SnPb<sub>2</sub>I<sub>6</sub> in P-3m1, Te<sub>I</sub> defect (site 1 of 3), 1/24 substitution
functional: PBE+D3(BJ)
computed largest energy gap near the Fermi level: 1.740 eV
computed highest occupied to lowest unoccupied eigenvalue gap: 0.000 eV

PbCdSe2 in P3m1, neutral Cd-on-Pb antisite (site 2 of 2), 32-atom cell, from the pure elements
functional: LDA
formation energy: 0.4 eV

InBiSe<sub>3</sub> in C2/m, 2D form, 2L
functional: PET-OMat-S+D3(BJ) (machine-learned potential)
energy of cleavage: 0.4 J m⁻²

niobium metal, (001) face, 4.9-Å-thick slab
functional: WC
remark: doubtful: it includes the strain energy of another functional's geometry
specific surface energy: 2.5 J m⁻²
measured: Nb (Im-3m): mean surface energy = 2.1 J/m² (high temperature, printed temperature unit doubtful)